Within r2SCAN, orthorhombic NaNpO2(OH)2 (space group P2_12_12_1, #19) is found to have a shear elastic modulus of 28.0 GPa, an elastic modulus of 71.9 GPa, a Poisson's ratio of 0.28, a ρ_calc of 6.03 g cm⁻³, a bulk modulus under hydrostatic loading of 54.8 GPa and a universal anisotropy of 1.4.

Within r2SCAN+rVV10, monoclinic Ca2Sc3Sb4 (space group P2_1/c, #14) is found to have a shear elastic modulus of 38.0 GPa, an elastic modulus of 94.5 GPa, a Poisson's ratio of 0.24, a ρ_calc of 5.04 g cm⁻³, a bulk modulus under hydrostatic loading of 60.6 GPa and a universal anisotropy of 0.18.

Pd2Zn3Si (space group Fd-3m) was studied in r2SCAN, where its shear elastic modulus equals 46.8 GPa, its elastic modulus equals 126 GPa, its Poisson's ratio equals 0.35, its ρ_calc equals 8.27 g cm⁻³, its bulk modulus under hydrostatic loading equals 138 GPa and its universal anisotropy equals 0.06.

Within r2SCAN, Mg5In3 (space group Cmmm) is found to have a shear elastic modulus of 19.2 GPa, an elastic modulus of 50.5 GPa, a Poisson's ratio of 0.32, a ρ_calc of 4.30 g cm⁻³, a bulk modulus under hydrostatic loading of 45.8 GPa and a universal anisotropy of 0.19.

monoclinic C4H10CuN12 (space group P2_1/c, #14) was studied in r2SCAN+rVV10, where its shear elastic modulus equals 11.9 GPa, its elastic modulus equals 31.0 GPa, its Poisson's ratio equals 0.30, its ρ_calc equals 2.10 g cm⁻³, its bulk modulus under hydrostatic loading equals 24.2 GPa and its universal anisotropy equals 1.2.

Within r2SCAN, Mg2Pt4Si3 (space group Cmce) is found to have a shear elastic modulus of 45.9 GPa, an elastic modulus of 126 GPa, a Poisson's ratio of 0.37, a ρ_calc of 10.8 g cm⁻³, a bulk modulus under hydrostatic loading of 165 GPa and a universal anisotropy of 1.6.

orthorhombic Pd6CuZn2 (space group Fmmm, #69) was studied in r2SCAN, where its shear elastic modulus equals 51.4 GPa, its elastic modulus equals 140 GPa, its Poisson's ratio equals 0.36, its ρ_calc equals 10.9 g cm⁻³, its bulk modulus under hydrostatic loading equals 170 GPa and its universal anisotropy equals 2.9.

Within r2SCAN+rVV10, monoclinic Y6Si2SbSe3 (space group C2/m, #12) is found to have a shear elastic modulus of 48.4 GPa, an elastic modulus of 119 GPa, a Poisson's ratio of 0.23, a ρ_calc of 5.17 g cm⁻³, a bulk modulus under hydrostatic loading of 72.9 GPa and a universal anisotropy of 0.59.

RbSr4(BO3)3 (space group Ama2) was studied in r2SCAN, where its shear elastic modulus equals 45.2 GPa, its elastic modulus equals 115 GPa, its Poisson's ratio equals 0.27, its ρ_calc equals 4.41 g cm⁻³, its bulk modulus under hydrostatic loading equals 83.8 GPa and its universal anisotropy equals 0.15.

Within r2SCAN, tetragonal Nb7Mo (space group I4/mmm, #139) is found to have a shear elastic modulus of 18.4 GPa, an elastic modulus of 53.4 GPa, a Poisson's ratio of 0.45, a ρ_calc of 8.77 g cm⁻³, a bulk modulus under hydrostatic loading of 184 GPa and a universal anisotropy of 10.

tetragonal Ti5Nb2Au (space group I4/mmm, #139) was studied in r2SCAN, where its shear elastic modulus equals 37.5 GPa, its elastic modulus equals 103 GPa, its Poisson's ratio equals 0.37, its ρ_calc equals 7.59 g cm⁻³, its bulk modulus under hydrostatic loading equals 134 GPa and its universal anisotropy equals 0.19.

Within r2SCAN+U, rhombohedral Mn2FeNbO6 (space group R3, #146) is found to have a shear elastic modulus of 65.9 GPa, an elastic modulus of 175 GPa, a Poisson's ratio of 0.33, a ρ_calc of 5.27 g cm⁻³, a bulk modulus under hydrostatic loading of 164 GPa and a universal anisotropy of 0.31.

rhombohedral KErO2 (space group R-3m, #166) was studied in r2SCAN, where its shear elastic modulus equals 58.7 GPa, its elastic modulus equals 146 GPa, its Poisson's ratio equals 0.24, its ρ_calc equals 6.36 g cm⁻³, its bulk modulus under hydrostatic loading equals 92.9 GPa and its universal anisotropy equals 0.70. As measured, it has a density of 6.25 g/cm³ (α-NaFeO2 type, X-ray density).

orthorhombic IrPd2Zn8 (space group Immm, #71) was studied in r2SCAN, where its shear elastic modulus equals 38.0 GPa, its elastic modulus equals 104 GPa, its Poisson's ratio equals 0.37, its ρ_calc equals 9.81 g cm⁻³, its bulk modulus under hydrostatic loading equals 134 GPa and its universal anisotropy equals 1.4.

monoclinic NaBaB5O9 (space group P2_1/c, #14) was studied in r2SCAN, where its shear elastic modulus equals 24.6 GPa, its elastic modulus equals 60.1 GPa, its Poisson's ratio equals 0.22, its ρ_calc equals 3.18 g cm⁻³, its bulk modulus under hydrostatic loading equals 30.3 GPa and its universal anisotropy equals 2.6. Experimentally, it has a density of 3.232 g/cm³ (calculated from X-ray cell, X-ray diffraction).

Within r2SCAN, Sc3MgZn8 (space group R3m) is found to have a shear elastic modulus of 51.9 GPa, an elastic modulus of 130 GPa, a Poisson's ratio of 0.25, a ρ_calc of 5.75 g cm⁻³, a bulk modulus under hydrostatic loading of 87.4 GPa and a universal anisotropy of 0.18.